According to r²SCAN+rVV10, the band of the symmetric Ga-C stretch of CH3 bonded to Ga (mixed with the Ga-O stretch of O bonded to Ga and Si; motion of the slab's own bonds; 2 modes per cell) at the reacting site after the step O-H* + GaMe3 → O-GaMe2* + CH4 on α-cristobalite SiO2(101) with 4.9 single silanols per nm² (1.6 nm² cell) (remark: the product may have lower forms; less sure, as it couples to atoms that were held) has a share of the named motion in the band of 49 %.